A Ga atom (bonded to 4 O; 3.73 Å from the defect) at an O vacancy (charge 0; the missing O was bonded to 1 In and 2 Ga; nearest metals Ga at 1.7 Å, Ga at 1.8 Å, In at 2.6 Å, In at 3.2 Å and Zn at 3.5 Å) in amorphous In-Ga-Zn oxide (In:Ga:Zn = 2:3:1) was studied in LAK on r²SCAN geometries (remark: such values missed their lab check; a learned potential made the glass), where its quadrupole coupling C_Q of ⁷¹Ga equals 16.1 MHz.

A Ga atom (bonded to 5 O at 1.87 to 2.05 Å) in amorphous In-Ga oxide (In:Ga = 1:2) (defect-free, quenched sample 7) was studied in DFT-r2SCAN (remark: such values missed their lab check; a learned potential made the glass), where its quadrupole coupling C_Q of ⁷¹Ga equals -7.2 MHz and its field-gradient asymmetry η equals 0.55.

Within DFT-r2SCAN, a Ga atom (with a share of the trapped electrons; neighbours O at 1.85, 1.97 and 2.00 Å; nearest metal Zn at 2.40 Å; 1.68 Å from the defect) at an O vacancy (charge 0; the missing O was bonded to 2 Ga and 1 Zn; nearest metals Zn at 1.4 Å, Ga at 1.7 Å, Ga at 3.0 Å, Ga at 3.1 Å and Ga at 3.4 Å) in gallium zinc oxide (amorphous, 1 Ga per 1 Zn) (remark: such values missed their lab check; a learned potential made the glass) is found to have a quadrupole coupling C_Q of ⁷¹Ga of -29.7 MHz and a field-gradient asymmetry η of 0.46.

Within HSE06 on r²SCAN geometries, a Ga atom (bonded to 4 O; 3.61 Å from the defect) (the lower in coupling of 2 such) at an O vacancy holding two H (charge +2; as one H on metal and a hydroxyl; the missing O was bonded to 4 In; nearest metals In at 2.1 Å, In at 2.2 Å, In at 2.5 Å, In at 2.6 Å and Ga at 3.6 Å) in indium gallium oxide (amorphous, 2 In per 1 Ga) (remark: such values missed their lab check; a learned potential made the glass) is found to have a quadrupole coupling C_Q of ⁷¹Ga of 22.6 MHz.

Within DFT-r2SCAN, a Ga atom (bonded to 4 O at 1.78 to 1.87 Å) in indium gallium oxide (amorphous, 1 In per 5 Ga) (defect-free, melt-quenched sample 3) (remark: such values missed their lab check; a learned potential made the glass; the sign means little, as η is near 1) is found to have a quadrupole coupling C_Q of ⁷¹Ga of -19.3 MHz and a field-gradient asymmetry η of 0.96.

A Ga atom (bonded to 4 O; 2.54 Å from the defect) at an O vacancy with one H 2.4 Å away (charge -1; as H on metal; the missing O was bonded to 4 Zn; the metals nearest to the vacant site are Zn at 1.6 Å, Zn at 1.6 Å, Zn at 1.8 Å, Zn at 2.3 Å and Zn at 3.2 Å) in amorphous Ga-Zn oxide (Ga:Zn = 1:5) was studied in DFT-r2SCAN (remark: such values missed their lab check; a learned potential made the glass; the structure isn't a minimum in HSE06; it may ionize in a larger cell; metals trap two of the electrons, and in HSE06 such forms are almost never as stable as charge +1), where its quadrupole coupling C_Q of ⁷¹Ga equals -14.5 MHz and its field-gradient asymmetry η equals 0.48.

A Ga atom (bonded to 4 O at 1.81 to 1.86 Å) in gallium zinc oxide (amorphous, 2 Ga per 1 Zn) (defect-free, melt-quenched sample 8) was studied in DFT-r2SCAN (remark: such values missed their lab check; a learned potential made the glass; the sign means little, as η is near 1), where its quadrupole coupling C_Q of ⁷¹Ga equals 9.7 MHz and its field-gradient asymmetry η equals 0.94.

Within HSE06 on r²SCAN geometries, a Ga atom (bonded to 4 O; 4.00 Å from the defect) at an O vacancy (charge 0; the missing O was bonded to 2 Ga and 1 Zn; nearest metals Ga at 1.3 Å, Zn at 1.8 Å, Ga at 2.4 Å, Ga at 2.9 Å and Zn at 3.5 Å) in gallium zinc oxide (amorphous, 5 Ga per 1 Zn) (remark: such values missed their lab check; a learned potential made the glass) is found to have a quadrupole coupling C_Q of ⁷¹Ga of 23.8 MHz.

Within DFT-r2SCAN, a Ga atom (bonded to 3 O and 1 H; to 4 O without the defect; 1.75 Å from the defect) at an O vacancy holding two H (charge +2; as one H on metal and a hydroxyl; the missing O was bonded to 3 Ga; nearest metals Ga at 1.9 Å, Ga at 2.0 Å, Ga at 2.4 Å, In at 3.3 Å and Ga at 3.3 Å) in indium gallium oxide (amorphous, 1 In per 1 Ga) (remark: such values missed their lab check; a learned potential made the glass) is found to have a quadrupole coupling C_Q of ⁷¹Ga of 26.7 MHz and a field-gradient asymmetry η of 0.40.

A Ga atom (bonded to 4 O; 3.73 Å from the defect) at an O vacancy (charge +2; the missing O was bonded to 2 In and 1 Zn; nearest metals In at 2.3 Å, In at 2.5 Å, Zn at 2.8 Å, Ga at 2.9 Å and Ga at 3.0 Å) in amorphous In-Ga-Zn oxide (In:Ga:Zn = 2:1:3) was studied in DFT-r2SCAN (remark: such values missed their lab check; a learned potential made the glass), where its quadrupole coupling C_Q of ⁷¹Ga equals -13.7 MHz and its field-gradient asymmetry η equals 0.46.

A Ga atom (with a share of the trapped electrons; neighbours O at 1.85, 2.01 and 2.08 Å; nearest metal Zn at 2.57 Å; 1.59 Å from the defect) at an O vacancy with one H 2.1 Å away (charge -1; as H on metal; the missing O was bonded to 1 In, 1 Ga and 1 Zn; the metals nearest to the vacant site are Zn at 1.5 Å, Ga at 1.6 Å, In at 2.4 Å, Ga at 3.1 Å and Zn at 3.3 Å) in a-InGaZnO (In:Ga:Zn = 1:3:2) was studied in LAK on r²SCAN geometries (remark: such values missed their lab check; a learned potential made the glass; the structure isn't a minimum in HSE06; metals trap two of the electrons, and in HSE06 such forms are almost never as stable as charge +1), where its quadrupole coupling C_Q of ⁷¹Ga equals -30.3 MHz and its field-gradient asymmetry η equals 0.58.

Within DFT-r2SCAN, a Ga atom (bonded to 4 O at 1.79 to 1.87 Å) in a-InGaZnO (In:Ga:Zn = 5:1:3) (defect-free, melt-quenched sample 5) (remark: such values missed their lab check; a learned potential made the glass) is found to have a quadrupole coupling C_Q of ⁷¹Ga of 7.9 MHz and a field-gradient asymmetry η of 0.73.

Within HSE06 on r²SCAN geometries, a Ga atom (neighbours O at 1.83, 1.88 and 1.88 Å; H at 1.58 Å; nearest metal Zn at 2.99 Å; 1.58 Å from the defect) at interstitial H (charge -1; as H on metal; nearest metals Ga at 1.6 Å, Ga at 2.1 Å, In at 3.1 Å, Ga at 3.3 Å and Ga at 3.4 Å) in a-InGaZnO (In:Ga:Zn = 1:4:1) (remark: such values missed their lab check; a learned potential made the glass; usually not the lowest form at this charge; includes a lasting rearrangement of the glass) is found to have a quadrupole coupling C_Q of ⁷¹Ga of 21.3 MHz and a field-gradient asymmetry η of 0.19.

Within DFT-r2SCAN, a Ga atom (bonded to 4 O at 1.81 to 1.90 Å) in a-InGaZnO (In:Ga:Zn = 1:1:2) (defect-free, melt-quenched sample 8) (remark: such values missed their lab check; a learned potential made the glass) is found to have a quadrupole coupling C_Q of ⁷¹Ga of -19.1 MHz and a field-gradient asymmetry η of 0.89.

A Ga atom (bonded to 4 O; 3.03 Å from the defect) at an O vacancy holding two H (charge +2; as one H on metal and a hydroxyl; the missing O was bonded to 1 Ga and 3 Zn; nearest metals Zn at 1.7 Å, Zn at 2.0 Å, Zn at 2.9 Å, Ga at 3.0 Å and Zn at 3.1 Å) in gallium zinc oxide (amorphous, 1 Ga per 2 Zn) was studied in DFT-r2SCAN (remark: such values missed their lab check; a learned potential made the glass; includes a lasting rearrangement of the glass), where its quadrupole coupling C_Q of ⁷¹Ga equals 16.5 MHz and its field-gradient asymmetry η equals 0.51.

Within HSE06 on r²SCAN geometries, a Ga atom (bonded to 4 O; 2.57 Å from the defect) at interstitial H (charge -1; as a hydroxyl; nearest metals Ga at 2.6 Å, Ga at 2.6 Å, In at 2.6 Å, Ga at 2.6 Å and In at 2.7 Å) in a-InGaZnO (In:Ga:Zn = 3:2:1) (remark: such values missed their lab check; a learned potential made the glass; it may ionize in a larger cell; metals trap two of the electrons, and in HSE06 such forms are almost never as stable as charge +1) is found to have a quadrupole coupling C_Q of ⁷¹Ga of 13.7 MHz.